Task: estimate the r²SCAN result for tetragonal tungsten bronze Ba3Ta5O15.
Answer: minimum principal-axis plasma energy ħω_p,min 1.40 eV, E_p,mid/E_p,max of the three principal plasma energies 0.42, flat-surface absorptance averaged over the solar spectrum 76 %, visible light transmission (VLT) at 10 nm film thickness 97 %, localized surface plasmon resonance quality factor −ε_1/ε_2 at 633 nm 0.00 and reflectivity R(λ = 633 nm) 7 %

Q: What does r²SCAN give for CaYC4 (I41/amd)?
A: The minimum principal-axis plasma energy ħω_p,min is 3.16 eV, the E_p,mid/E_p,max of the three principal plasma energies is 1, the flat-surface absorptance averaged over the solar spectrum is 36 %, the visible light transmission (VLT) at 10 nm film thickness is 92 %, the localized surface plasmon resonance quality factor −ε_1/ε_2 at 633 nm is 3.18 and the reflectivity R(λ = 633 nm) is 76 %.

Task: estimate the r2SCAN+rVV10 result for orthorhombic Nd2MnTe7 (Cmcm) (wavelength: 633, thickness: 10).
Answer: minimum principal-axis plasma energy ħω_p,min 0.03 eV, E_p,mid/E_p,max of the three principal plasma energies 1, width of the transparency window above the lowest plasmon 0.00 eV, reflectivity R(λ = 633 nm) 54 %, localized surface plasmon resonance quality factor −ε_1/ε_2 at 633 nm 0.00 and color coordinate L* 62

Q: What does r²SCAN give for hexagonal SrPtSb (P-6m2)?
A: The minimum principal-axis plasma energy ħω_p,min is 2.85 eV, the E_p,mid/E_p,max of the three principal plasma energies is 1, the flat-surface absorptance averaged over the solar spectrum is 51 %, the visible light transmission (VLT) at 10 nm film thickness is 59 %, the localized surface plasmon resonance quality factor −ε_1/ε_2 at 633 nm is 0.42 and the reflectivity R(λ = 633 nm) is 50 %.

Task: estimate the r2SCAN+D4 result for triclinic Lu2Hg9Ge4F24 (P-1) (wavelength: 633, thickness: 10).
Answer: minimum principal-axis plasma energy ħω_p,min 0.00 eV, E_p,mid/E_p,max of the three principal plasma energies 1, width of the transparency window above the lowest plasmon 3.22 eV, reflectivity R(λ = 633 nm) 50 %, localized surface plasmon resonance quality factor −ε_1/ε_2 at 633 nm 1.02 and color coordinate L* 75

Q: What does r²SCAN give for tetragonal Ca4LaO5 (I4/m)?
A: The minimum principal-axis plasma energy ħω_p,min is 3.32 eV, the E_p,mid/E_p,max of the three principal plasma energies is 0.90, the flat-surface absorptance averaged over the solar spectrum is 54 %, the visible light transmission (VLT) at 10 nm film thickness is 95 %, the localized surface plasmon resonance quality factor −ε_1/ε_2 at 633 nm is 0.00 and the reflectivity R(λ = 633 nm) is 3 %.

Q: What does r2SCAN+rVV10 give for Ba3NTe (Pm-3m)?
A: The minimum principal-axis plasma energy ħω_p,min is 3.47 eV, the E_p,mid/E_p,max of the three principal plasma energies is 1, the flat-surface absorptance averaged over the solar spectrum is 65 %, the visible light transmission (VLT) at 200 nm film thickness is 12 %, the localized surface plasmon resonance quality factor −ε_1/ε_2 at 555 nm is 0.00 and the reflectivity R(λ = 555 nm) is 7 %.

Task: estimate the r²SCAN result for Li2PtAl3O6 (P63/mmc).
Answer: minimum principal-axis plasma energy ħω_p,min 0.01 eV, E_p,mid/E_p,max of the three principal plasma energies 1, flat-surface absorptance averaged over the solar spectrum 69 %, visible light transmission (VLT) at 10 nm film thickness 84 %, localized surface plasmon resonance quality factor −ε_1/ε_2 at 633 nm 0.00 and reflectivity R(λ = 633 nm) 14 %

Q: What does r²SCAN give for Li2MgGa (P4/nmm)?
A: The minimum principal-axis plasma energy ħω_p,min is 6.22 eV, the E_p,mid/E_p,max of the three principal plasma energies is 1, the flat-surface absorptance averaged over the solar spectrum is 33 %, the visible light transmission (VLT) at 10 nm film thickness is 31 %, the localized surface plasmon resonance quality factor −ε_1/ε_2 at 633 nm is 0.00 and the reflectivity R(λ = 633 nm) is 22 %.

Task: estimate the r2SCAN+rVV10 result for tetragonal K3Mo2O7 (I4/mmm).
Answer: minimum principal-axis plasma energy ħω_p,min 0.42 eV, E_p,mid/E_p,max of the three principal plasma energies 1, flat-surface absorptance averaged over the solar spectrum 67 %, visible light transmission (VLT) at 10 nm film thickness 94 %, localized surface plasmon resonance quality factor −ε_1/ε_2 at 633 nm 0.00 and reflectivity R(λ = 633 nm) 10 %

Q: What does r²SCAN give for tetragonal Li5SiSb4 (P4/m)?
A: The minimum principal-axis plasma energy ħω_p,min is 4.47 eV and the E_p,mid/E_p,max of the three principal plasma energies is 1.

Q: What does r2SCAN+rVV10 give for orthorhombic NbO2 (Pbcn)?
A: The minimum principal-axis plasma energy ħω_p,min is 1.88 eV, the E_p,mid/E_p,max of the three principal plasma energies is 0.75, the flat-surface absorptance averaged over the solar spectrum is 63 %, the visible light transmission (VLT) at 10 nm film thickness is 77 %, the localized surface plasmon resonance quality factor −ε_1/ε_2 at 1550 nm is 0.15 and the reflectivity R(λ = 1550 nm) is 54 %.